Calculated properties

Compound; Case; Functional; Remark; E_vac(with adsorbate) − E_vac(without adsorbate) [eV]
clean amorphous InGaZnO4; intact adsorbed ZrCl4, at a coverage of 0.86/nm²; r2SCAN on r2SCAN+rVV10 geometries; one small patch, and a learned potential made the glass; 0.40
non-crystalline HfO2 carrying 6.7 OH per nm² of surface; intact adsorbed H2S, at a coverage of 0.84/nm²; r2SCAN on r2SCAN+rVV10 geometries; one small patch, and a learned potential made the glass; 0.01